DFT (r2SCAN) gives Co₂ZrSiC (Cmcm) a first-neighbor distance r(Co–C) of 1.77 Å, a first-neighbor distance r(Co–Si) of 2.27 Å and a first-neighbor distance r(Zr–C) of 2.44 Å.